{"formula": "Si(100)-(2×1), with one H on each dimer atom", "case": "surface Si atom (bonded to H and 3 Si, and to Cu of the adsorbate; level with the adsorbate-free surface's top heavy atom) beside the adsorbed product of the step Si-H* + Cu(hfac)2 → Si-Cu(hfac)* + Hhfac, coverage 0.85 per nm²", "xc": "PBEsol ΔSCF on r2SCAN+rVV10 geometries", "remark": "its lab check passed, but had no case like this; the product may have lower forms", "Si 2p3/2 BE (vs. E_vac of the adsorbate-free surface, one-point calibration to experiment) [eV]": 104.28, "Si 2p3/2 core-level shift with respect to the substrate line [eV]": 0.29}
{"formula": "WC", "sg": "P6̄m2", "case": "vacancy-assisted Pd migration, on C's site, paired with a vacancy of C", "xc": "PBEsol on r2SCAN geometries", "remark": "not checked against measurements; an upper bound; activation energies built on it missed their lab check", "activation energy for migration within the (001) plane [eV]": 3.60, "upper limit on the migration energy for diffusion in all three dimensions [eV]": 5.14, "highest transition-state energy among the impurity hops, referenced to the ground-state impurity–vacancy complex [eV]": 1.44}
{"formula": "β-Si₃N₄(0001) at surface densities of 6.0 F nm⁻² and 6.0 NH nm⁻²", "case": "etch step (*N)2(*NH)SiF + HCl(g) → (*N)(*NH)SiClF + *NH (HCl breaking the Si-N back bond (to *N)), 1.50 nm² cell", "xc": "HSE06-D3(BJ)//r2SCAN+rVV10", "remark": "one edge is a state of the slab's back", "calculated pre-reaction bandgap of the thin slab with surface states [eV]": 4.98, "slab HOMO energy vs. vacuum before the reaction step [eV]": -6.93, "position of the slab's lowest empty level prior to reaction, with the vacuum level set to zero [eV]": -1.95, "calculated thin-slab band gap including surface states with the products adsorbed [eV]": 5.02}
{"formula": "PtAl₂", "sg": "Fm3̄m", "case": "Mn substitutional on Al (Mn_Al), rich limits set by the pure elements or spontaneous vacancies, ignoring other compounds", "xc": "PBEsol on r2SCAN geometries", "remark": "not checked against measurements", "Mn impurity formation energy in the Pt-rich limit, referenced to bulk Mn [eV]": 0.31, "Mn impurity formation energy in the Al-rich limit, referenced to bulk Mn [eV]": 1.61}
{"formula": "wurtzite GaN with P on 2.08% of the anion sites", "case": "stress-free, Ga48PN47 cell", "xc": "PBEsol", "remark": "not checked against measurements", "ε_⊥^S (static, E ⊥ c)": 10.30, "clamped static relative permittivity along the c axis": 11.42}
{"formula": "amorphous multicomponent oxide with In, Ga and Zn cations in a mole ratio of 4:1:1", "case": "O atom (bonded to 1 In, 1 Ga and 1 Zn; 2.65 Å from the defect) at an O vacancy holding one H (charge +1; as H on metal; the missing O was bonded to 2 In, 1 Ga and 1 Zn; nearest metals Ga at 1.6 Å, Zn at 2.1 Å, In at 2.4 Å, In at 2.5 Å and Ga at 3.2 Å)", "xc": "r2SCAN", "remark": "such values missed their lab check; a learned potential made the glass", "¹⁷O quadrupole coupling C_Q (eQV_zz/h) [MHz]": 5.89, "η (EFG)": 0.44}
{"formula": "C substituting for N at the Σ5 (210)[001] symmetric tilt grain boundary in rock-salt TiN", "case": "most stable site, one solute atom per 0.80 nm²", "xc": "r2SCAN", "shortest C-Ti distance from the solute [Å]": 2.09, "Bader charge on the C solute atom [e]": -2.03, "atomic volume of the C solute (Voronoi) [Å³]": 9.4}
{"formula": "clean InAs(110) surface", "case": "etch step (*As)2(*AsH)InF → the surface without it + InF(g) (InF leaving; once the site has reacted with 1 HF), 1.57 nm² cell", "xc": "RPBE//r2SCAN+rVV10", "remark": "not checked against measurements; it's only for a move to another site", "ΔE_r for forming the adsorbed products, before they desorb [eV]": 0.95}
{"formula": "interstitial C near the interface of SiO2 on 4H-SiC(1-100)", "case": "2.4 Å into the 4H-SiC from interface 1, bonded to 1 C + 2 Si at charge +2, bonded to 1 C + 3 Si at charge -2", "xc": "TASK", "remark": "one site in one model; the defect moves or rebonds away from this site; its depth differs with its charge; the same calculation in HSE06 missed its lab check", "ε(+1/0) − E_VBM, 4H-SiC [eV]": 1.23, "ε(0/-1) − E_VBM, 4H-SiC [eV]": 2.10}
{"formula": "ZrSi₂", "sg": "Cmcm", "case": "C49 structure, axes c < a < b, in shear on (100) along [001], other stresses relaxed", "xc": "RPBE", "remark": "past the first instability in r2SCAN", "true shear stress τ at γ = 14% [GPa]": 13.7, "true shear stress τ at γ = 17.5% [GPa]": 15.5, "true shear stress τ at γ = 21% [GPa]": 16.4, "true shear stress τ at γ = 24.5% [GPa]": 16.7, "true shear stress τ at γ = 28% [GPa]": 16.2}
{"formula": "Ru_B in free-standing monolayer h-BN", "xc": "rev-vdW-DF2", "remark": "such values missed their lab check", "charge-state transition level (0/+) referenced to the VBM [eV]": 0.06, "Fermi-level position of the +1/0 charge-state transition, with the vacuum level as zero [eV]": -5.92, "charge-state transition level (-/0) referenced to the VBM [eV]": 3.18, "Fermi-level position of the 0/-1 charge-state transition, with the vacuum level as zero [eV]": -2.79}
{"formula": "ZnO", "sg": "P6₃mc", "case": "wurtzite structure, under a constant hydrostatic pressure of 8 GPa, in shear on (0001) along [1-100], other stresses relaxed, stress and strain counted from the hydrostatic state", "xc": "r2SCAN", "remark": "not checked against measurements", "ideal shear strength τ_max (first peak of true stress vs. strain) [GPa]": 6.09, "engineering shear strain γ_m corresponding to the stress maximum [%]": 31.5}
{"formula": "initially bare 4H-SiC(11-20), after adsorbing 7.5 HCl per nm²", "case": "1.07 nm² cell", "xc": "r2SCAN+rVV10", "remark": "from a provisional projection", "baseline mean ICOHP per surviving Si–C back bond, prior to modification, surface Si that goes on to bond 1 added Cl [eV]": -8.54, "avg. ICOHP (Si–C back bonds, intact), after modification, surface Si bound to 1 added Cl [eV]": -7.25}
{"formula": "amorphous multicomponent oxide with In, Ga and Zn cations in a mole ratio of 2:1:1", "case": "O atom (bonded to 3 In and 1 Zn; 3.30 Å from the defect) at an O vacancy with one H 2.3 Å away (charge -1; as H on metal; the missing O was bonded to 1 In and 2 Ga; the metals nearest to the vacant site are Ga at 1.7 Å, In at 1.7 Å, Ga at 2.2 Å, Zn at 3.2 Å and In at 3.2 Å)", "xc": "LAK on r2SCAN geometries", "remark": "such values missed their lab check; a learned potential made the glass; it may ionize in a larger cell; metals trap two of the electrons, and in HSE06 such forms are almost never as stable as charge +1", "¹⁷O quadrupole coupling C_Q (eQV_zz/h) [MHz]": -2.78}
{"formula": "Ir(CH₂CHCH₂)₃* dissociation to Ir(CH₂CHCH₂)₂(CH₂CHCH)* + H* on CO/Ir(111) with 5.6 CO species/nm²", "case": "1.61 nm² cell", "xc": "harmonic transition-state theory on r2SCAN+rVV10//rev-vdW-DF2", "remark": "the same calculation in rev-vdW-DF2 missed its lab check on clean surfaces' barriers; the barrier may be too high, as the path starts above the reactants' lowest state; any barrier to entering the layer is left out; may be too fast, as any rise to the separated fragments isn't counted", "log10 of the unblocked reaction probability per gas-surface encounter at 300 °C (no blocking by the layer)": 0.0}
{"formula": "gas-phase dissociation Ti(NMe2)2⁺ → Ti(NMe2) + NMe2⁺ (rearranged)", "xc": "ωB97M-V//ωB97X-D3(BJ)", "remark": "not checked against measurements; a ground state's spin is unsure", "dissociation energy (T = 0 K) [eV]": 3.51}
{"formula": "an extra B atom in amorphous WN", "case": "in one cell, at the highest saddle of the easiest endless path, with nearby atoms N 1.46, W 2.07, W 2.15, W 2.39 Å away, without zero-point energy", "xc": "PBEsol on rescaled r2SCAN geometries", "remark": "not checked against measurements; an unconverged hop may be higher; for H in metallic glasses such barriers are mostly above the measured ones; a learned potential made the glass", "activation energy of permeation per atom, relative to α-rhombohedral B [eV]": 1.78}
{"formula": "Ru", "sg": "P6₃/mmc", "case": "C-S pair (interstitial C and S on Ru's site), 96-site supercell, 3.68 Å apart, sharing no host neighbours, C beside 6 Ru", "xc": "r2SCAN", "off-centre shift of sulfur relative to its lattice site [Å]": 0.51}
{"formula": "near-interface V_N, Si₃N₄ on the polar faces of GaN", "case": "6.0 Å into the GaN from interface 2, the N face, (000-1), of GaN against Si3N4", "xc": "TASK", "remark": "one site in one model; the same calculation in HSE06 missed its lab check", "energy of the +1/0 transition level relative to the valence-band edge of GaN [eV]": 2.66, "energy of the 0/-1 transition level relative to the valence-band edge of GaN [eV]": 2.74}
{"formula": "a-InGaZnO₄ dosed with 6.0 HCl per nm², starting from the bare surface", "case": "recoil ejection of ZnCl from the surface, kick along the outward normal to the group ZnCl as a whole, which has 1 Zn-O and 2 Zn-Cl bonds to the surface and whose Zn lies 1.76 Å below the highest atom, 1.16 nm² cell at 0 K, one trajectory after a recoil of 4.814 eV, the departing fragment being the kicked atoms with any ligands that hung on them, less any that have broken away", "xc": "r2SCAN molecular dynamics", "remark": "may be off, as the trajectory didn't conserve energy well; a learned potential made the glass", "greatest force pulling the departing fragment back [eV/Å]": 1.59, "fragment rise at F_max [Å]": 2.15}
{"formula": "amorphous multicomponent oxide with In, Ga and Zn cations in a mole ratio of 2:1:2", "case": "O atom (bonded to 1 In and 2 Ga; 2.94 Å from the defect) at an O vacancy holding one H (charge +1; as H on metal; the missing O was bonded to 2 In and 1 Zn; nearest metals In at 2.0 Å, Zn at 2.1 Å, In at 2.1 Å, Zn at 2.9 Å and Ga at 3.6 Å)", "xc": "r2SCAN", "remark": "such values missed their lab check; a learned potential made the glass", "¹⁷O quadrupole coupling C_Q (eQV_zz/h) [MHz]": 4.89, "η (EFG)": 0.34}
{"formula": "manganese substituted for silicon at the (011) twin boundary in MnP-structured NiSi", "case": "3.01 solute atoms per nm²", "xc": "r2SCAN + Landauer transport", "remark": "this method missed its lab check on pure metals' clean boundaries; the solute hardly binds there; the solute's site lies off the boundary plane; the solute changed the boundary's structure; what a magnetic solute adds depends strongly on the functional; may not be converged", "change in specific resistance relative to the clean grain boundary [fΩ m²]": 0.45, "specific resistance (resistance × area) [fΩ m²]": 2.28, "⟨R⟩, average electron reflection probability [%]": 56.3, "Landauer conductance per unit cross-sectional area [×10¹⁵ S/m²]": 0.2463}
{"formula": "Si-doped Zn₂SnO₄ (P₄₁₂₂) with 3.12% of the Zn sites substituted (7.7×10²⁰ cm⁻³)", "case": "periodic array of neutral dopants, site beside 4 O, at the undoped r2SCAN lattice, site symmetry 2", "xc": "r2SCAN", "remark": "not checked against measurements; another form is close in energy, and other methods may prefer it", "average Si nearest-neighbor distance [Å]": 1.669, "shortest Si nearest-neighbor distance [Å]": 1.660, "maximum nearest-neighbor (NN) distance d_max of Si [Å]": 1.679, "distance of Si from the ideal lattice position [Å]": 0.02, "mean NN distance d_NN of the replaced atom (undoped host) [Å]": 1.994, "⟨Δa/a⟩ expected on full cell relaxation [%]": 0.138}
{"formula": "gas-phase conversion of MoI₄ to Mo(SiCl₃)I₃ via silylation by SiHCl₃ with release of HI", "xc": "transition-state theory with Eckart tunneling on r2SCAN-D4//ωB97X-D3(BJ) (ωB97X-V for some structures)", "remark": "not checked against measurements", "log₁₀[k_∞(100 °C)/(cm³ molec⁻¹ s⁻¹)]": -30.8, "log₁₀[k_∞(200 °C)/(cm³ molec⁻¹ s⁻¹)]": -27.3, "log₁₀[k_∞(300 °C)/(cm³ molec⁻¹ s⁻¹)]": -25.1, "log₁₀[k_∞(400 °C)/(cm³ molec⁻¹ s⁻¹)]": -23.4}